DFT results

MgAl2S4 (space group No. 111) / PET-MAD-S 1.6+D3(BJ) (machine-learned potential) / energy of formation: -1.45 eV/atom
WRuNi2 (space group No. 123) / MS2 (remark: doubtful: it includes the strain energy of another functional's geometry) / energy of formation: -0.01 eV/atom
Cd2Be3STe4 (space group No. 160) / r2SCAN / energy of formation: -0.50 eV/atom
ordered Ga0.25Al0.75N (space group No. 31) / LDA (remark: doubtful: it includes the strain energy of another functional's geometry) / energy of formation: -1.54 eV/atom
Ca3GeO5 (space group No. 215) / PBEsol / energy of formation: -2.65 eV/atom
Cs2K3NaH4F2 (space group No. 5) / LDA / energy of formation: -1.04 eV/atom
Zn3SSe2 (space group Cc) / optB86b-vdW (remark: doubtful: it includes the strain energy of another functional's geometry) / energy of formation: -0.75 eV/atom
K2WO4 (space group No. 227) / PBEsol / energy of formation: -2.19 eV/atom; vs experiment: K2WO4 (monoclinic, C2/m): formation enthalpy = -1580 kJ/mol
CoMn (space group No. 221) / PBEsol / energy of formation: 0.02 eV/atom
Tl4H3F (space group No. 139) / r²SCAN+SOC / energy of formation: -0.04 eV/atom
La5PdSn2 (space group No. 139) / PBEsol / energy of formation: -0.52 eV/atom
Sr2HfZrO6 (space group Pm) / HSE06 / energy of formation: -3.32 eV/atom
Cu2InAlO4 (space group No. 12) / r²SCAN+rVV10 / energy of formation: -1.78 eV/atom
InTlS2 (space group No. 140) / PBEsol / energy of formation: -0.15 eV/atom
Y3Sc2AlN6 (space group C2/m) / r2SCAN / energy of formation: -1.79 eV/atom
Zn3TeS2 (space group No. 24) / r2SCAN / energy of formation: -0.61 eV/atom
LaSbAs2O8 (space group No. 82) / HSE06 / energy of formation: -1.81 eV/atom
BiAuTe2 (space group No. 166) / HSE06 / energy of formation: -0.12 eV/atom
Y3CuGa2Al3 (space group No. 189) / HSE06 / energy of formation: -0.69 eV/atom
TiNiP (space group No. 187) / PBEsol / energy of formation: -1.02 eV/atom
ordered GaAs0.2Sb0.8 (space group No. 8) / r2SCAN / energy of formation: -0.26 eV/atom
In3GaN2As2 (space group No. 156) / mBEEF / energy of formation: -0.02 eV/atom
TiMo3S5Te3 (space group P3m1) / HSE06+D3(BJ) / energy of formation: -0.83 eV/atom
V3AuCu (space group I4mm) / r²SCAN+SOC / energy of formation: -0.07 eV/atom